DFT results

| compound | space group | case | functional | remark | result |
|---|---|---|---|---|---|
| CaMgS2 | P4/mmm | - | LDA | without LO-TO splitting | maximum zone-center phonon frequency (no LO-TO splitting) 330 cm⁻¹ |
| Fe7Pt | Im-3m | on the lattice of Fe7Ni | r2SCAN | without LO-TO splitting | maximum zone-center phonon frequency (no LO-TO splitting) 351 cm⁻¹ |
| VZrHf2N4 | P4mm, No. 99 | - | HISS | not the ground state; doubtful | highest spin magnetic moment among all atomic sites 2.215 μB |
| Ca4TiSiO8 | Cmmm | - | rigid-ion Morse (force field) | doubtful: the cell and its end members may not have kept one structure | Ca2SiO4–Ca2TiO4 mixing energy (I4/mmm endmembers as reference) 0.600 meV atom⁻¹ |